| Compound | Functional | Remark | Result |
|---|---|---|---|
| glassy Hf-Zr-Si-O (cation ratio Hf:Zr:Si = 67:20:13) | r2SCAN+rVV10 | a learned potential made the glass | density 7.75 g/cm^3 |
| glassy IGTO (Sn:In:Ga = 38:35:27) | r2SCAN+rVV10 | a learned potential made the glass | density 6.45 g/cm^3 |
| glassy Sb-S-Te (36 at.% S and 24 at.% Te, balance Sb) | r2SCAN+rVV10 | a learned potential made the glass | density 4.88 g/cm^3 |
| amorphous Si57Ta43 oxynitride with 35% N | a learned potential | - | density 4.911 g/cm^3; atomic density 69.575 atoms/nm³; mean cationic coordination number 4.467 |
| glassy IGTO (Ga:In:Sn = 34:34:32) | r2SCAN+rVV10 | a learned potential made the glass | density 6.320 g/cm^3; modulus of elasticity 118.206 GPa; mean cationic coordination number ⟨CN⟩ 5.407; average bond length d_avg 2.051 Å; formation energy -1.844 eV/atom |
| glassy ZTO (Zn:Sn = 64:36) | r2SCAN+rVV10 | a learned potential made the glass | density 6.175 g/cm^3; modulus of elasticity 107.243 GPa; mean cationic coordination number ⟨CN⟩ 4.900; average bond length d_avg 2.029 Å; formation energy -1.655 eV/atom |
| amorphous Si70Ge20Sr10 oxide | r2SCAN+rVV10 | a learned potential made the glass | density 2.86 g/cm^3 |
| glassy IGTO (Ga:Sn:In = 40:33:27) | r2SCAN+rVV10 | a learned potential made the glass | density 6.20 g/cm^3 |
| glassy SiAlON (22.1 at.% Si, 18.1 at.% Al, 36.5 at.% O and 23.3 at.% N) | r2SCAN+rVV10 | a learned potential made the glass | density 2.925 g/cm^3; modulus of elasticity 167.137 GPa; mean cationic coordination number ⟨CN⟩ 4.160; average bond length d_avg 1.759 Å; formation energy -2.256 eV/atom |
| glassy indium tungsten aluminum silicon oxide (In0.56W0.17Al0.15Si0.12O1.815) | r2SCAN+rVV10 | a learned potential made the glass | density 5.856 g/cm^3; modulus of elasticity 82.993 GPa; mean cationic coordination number ⟨CN⟩ 5.180; average bond length d_avg 2.000 Å; formation energy -2.232 eV/atom |
| glassy Te-Se-Sb (32 at.% Se and 21 at.% Sb, balance Te) | r2SCAN+rVV10 | a learned potential made the glass | density 5.470 g/cm^3; modulus of elasticity 18.953 GPa; mean coordination number 2.417; average bond length d_avg 2.731 Å; formation energy -0.018 eV/atom |
| glassy Te-Ge-Sb (13 at.% Ge and 8 at.% Sb, balance Te) | r2SCAN+rVV10 | a learned potential made the glass | density 5.60 g/cm^3 |
| glassy Zr-La-O (cation ratio Zr:La = 76:24) | r2SCAN+rVV10 | a learned potential made the glass | density 5.70 g/cm^3 |
| glassy Te-Ge-Se (34 at.% Ge and 26 at.% Se, balance Te) | r2SCAN+rVV10 | a learned potential made the glass | density 4.961 g/cm^3; modulus of elasticity 19.519 GPa; mean coordination number 2.707; average bond length d_avg 2.549 Å; formation energy -0.043 eV/atom |
| glassy S-As-Se-Ge (29 at.% As, 20.1 at.% Se and 12 at.% Ge, balance S) | a learned potential | - | density 3.337 g/cm^3; atomic density 34.189 atoms/nm³; mean coordination number 2.540 |
| amorphous Ta57Ti33Si10 oxide | r2SCAN+rVV10 | a learned potential made the glass | density 5.981 g/cm^3; modulus of elasticity 91.394 GPa; mean cationic coordination number ⟨CN⟩ 5.362; average bond length d_avg 1.915 Å; formation energy -3.088 eV/atom |
| amorphous Sb34Ge27Se39 | r2SCAN+rVV10 | a learned potential made the glass | density 5.241 g/cm^3; modulus of elasticity 28.830 GPa; mean coordination number 2.940; average bond length d_avg 2.609 Å; formation energy -0.058 eV/atom |
| amorphous Si86Mg14 oxynitride with 25% N | r2SCAN+rVV10 | a learned potential made the glass | density 2.66 g/cm^3 |
| glassy titanium tantalum oxide (Ti0.6Ta0.4O2.2) | r2SCAN+rVV10 | a learned potential made the glass | density 5.65 g/cm^3 |
| non-crystalline Co-B-Ta (23 at.% B and 6 at.% Ta, balance Co) | r2SCAN | a learned potential made the glass | density 9.23 g/cm^3 |
| glassy Si-Al-B-O (cation ratio Si:Al:B = 79:16:5) | r2SCAN+rVV10 | a learned potential made the glass | density 2.243 g/cm^3; modulus of elasticity 69.553 GPa; mean cationic coordination number ⟨CN⟩ 3.971; average bond length d_avg 1.632 Å; formation energy -2.958 eV/atom |
| melt-quenched amorphous zinc indium tin gallium oxide (In/(Zn+In+Sn+Ga) = 0.29, Sn/(Zn+In+Sn+Ga) = 0.09, Ga/(Zn+In+Sn+Ga) = 0.05) | r2SCAN+rVV10 | a learned potential made the glass | density 6.172 g/cm^3; modulus of elasticity 104.797 GPa; mean cationic coordination number ⟨CN⟩ 4.751; average bond length d_avg 2.053 Å; formation energy -1.665 eV/atom |
| glassy zinc magnesium gallium tungsten oxide (Zn0.65Mg0.21Ga0.07W0.07O1.175) | r2SCAN+rVV10 | a learned potential made the glass | density 5.34 g/cm^3 |
| non-crystalline Zr-W (39 at.% W, balance Zr) | r2SCAN | a learned potential made the glass; some cells are partly ordered | density 10.3 g/cm^3 |
| glassy SiCaON (39.4 at.% Si, 2.5 at.% Ca, 11.6 at.% O and 46.5 at.% N) | r2SCAN+rVV10 | a learned potential made the glass | density 2.97 g/cm^3 |
| glassy tantalum aluminum silicon scandium oxide (Ta0.7Al0.13Si0.09Sc0.08O2.245) | r2SCAN+rVV10 | a learned potential made the glass | density 6.522 g/cm^3; modulus of elasticity 96.952 GPa; mean cationic coordination number ⟨CN⟩ 5.324; average bond length d_avg 1.928 Å; formation energy -3.082 eV/atom |
| glassy silicon aluminum germanium oxide (Si0.62Al0.31Ge0.07O1.845) | r2SCAN+rVV10 | a learned potential made the glass | density 2.547 g/cm^3; modulus of elasticity 75.408 GPa; mean cationic coordination number ⟨CN⟩ 4.048; average bond length d_avg 1.674 Å; formation energy -2.898 eV/atom |
| glassy hafnium silicon lanthanum oxide (Hf0.67Si0.25La0.08O1.96) | r2SCAN+rVV10 | a learned potential made the glass | density 7.326 g/cm^3; modulus of elasticity 115.088 GPa; mean cationic coordination number ⟨CN⟩ 5.778; average bond length d_avg 2.058 Å; formation energy -3.523 eV/atom |
| glassy silicon calcium zinc zirconium oxide (Si0.63Ca0.14Zn0.12Zr0.11O1.74) | r2SCAN+rVV10 | a learned potential made the glass | density 2.98 g/cm^3 |
| glassy silicon barium boron oxide (Si0.63Ba0.2B0.17O1.715) | r2SCAN+rVV10 | a learned potential made the glass | density 3.105 g/cm^3; modulus of elasticity 49.223 GPa; mean cationic coordination number ⟨CN⟩ 4.532; average bond length d_avg 1.989 Å; formation energy -2.989 eV/atom |
| glassy Se-As-Te-Ge-Si (20 at.% As, 19.5 at.% Te, 12 at.% Ge and 9 at.% Si, balance Se) | a learned potential | - | density 4.257 g/cm^3; atomic density 31.149 atoms/nm³; mean coordination number 2.645 |
| glassy SiAlON (28.3 at.% Si, 10.5 at.% Al, 39.2 at.% O and 22 at.% N) | r2SCAN+rVV10 | a learned potential made the glass | density 2.815 g/cm^3; modulus of elasticity 150.645 GPa; mean cationic coordination number ⟨CN⟩ 4.025; average bond length d_avg 1.714 Å; formation energy -2.244 eV/atom |